Formula  System  Theory  Remark  Result
otherwise clean AlN(10-10)  reaction Mg(C5H5)2(g) + NH2* → NH(MgC5H5)* + C5H6(g) (exchange with a surface group; the two bonds swap partners) at a surface Al atom, a neighbouring N bears H, 1.23 nm² cell  HSE06-D3(BJ)//r2SCAN+rVV10  not checked against measurements  E_rxn (separated products vs. separated reactants) 0.52 eV; E(adsorbed products) − E(separated reactants), before desorption -0.86 eV; E_des of the gaseous product 1.38 eV
amorphous La2O3  reaction La-O + CH3OH → La-OCH3 + H-O of one molecule with one La-O bond, at one 2.41 Å bond picked as typical, with the attacked La bonded to 6 O, and the leaving O to 4 La at angles of 95°, 98° and 110° to the bond  PBE0-D3(BJ) on r2SCAN+rVV10 geometries  the same calculation in r2SCAN+rVV10 missed its lab check on reaction energies; a learned potential made the glass; other bonds change too; the search is unsure in glasses with a metal; the molecule falls apart with no barrier; the attacked bond doesn't fully break; the search may have missed a lower form  net reaction energy E_rxn (reference: molecule in vacuum and empty glass matrix, negative values favorable) 0.63 eV
reaction Al(iPr-amd)(CH3)2* → Al(iPr-amd)(CH3)* + CH3* on Co(0001)  iPr-amd: N,N'-diisopropylacetamidinate  rev-vdW-DF2  this method puts whole depositions too far uphill  reaction energy with each species adsorbed separately -0.85 eV
H/4H-SiC(0001) at a coverage of one H on every surface Si site  etch step (*C)2SiH2 + H(g) → (*C)SiH2• + *CH (H• breaking the Si-C back bond, from the C side; once the site has reacted with 1 H2), 0.98 nm² cell  RPBE//r2SCAN+rVV10  not checked against measurements; on the hexagonally stacked one of this polytype's two terraces; other bonds change too  reaction energy from separated reactants to product -0.41 eV
reaction SiF* + H* → HF* + Si* on Rh(100)  -  RPBE//rev-vdW-DF2  not checked against measurements  reaction energy with each species adsorbed separately 1.78 eV
CO* → C* + O* over Ni–Si-terminated NiSi(111) bearing 8.6 CO per nm²  1.16 nm² cell  r2SCAN+rVV10//rev-vdW-DF2  not checked against measurements; the layer rearranges into a higher form than its reference, and a lower one may exist; the surface itself rearranges  reaction energy with each species adsorbed separately -1.63 eV
fluorinated monoclinic HfO2(-111), with 18.3 F per nm²  ligand transfer F* + HBr → Br* + HF, which hands Br to a top Hf atom (originally bonded to 5 F and 3 O), 1.31 nm² cell  RPBE//r2SCAN+rVV10  not checked against measurements; a surface atom is also pulled from its site; other bonds change too; the starting site has a lower form; the surface is metastable, as it has a lower form  energy of the adsorbed products relative to the separated reactants, before desorption -0.56 eV
cyclo[CH(SiI2)CHCHCHCH]* -> (Cp)* + SiI2* on Si/Ti-terminated Ti5Si3(0001)  -  rev-vdW-DF2  not checked against measurements; the surface itself rearranges; the program warned about an electronic state  reaction energy with each species adsorbed separately -1.54 eV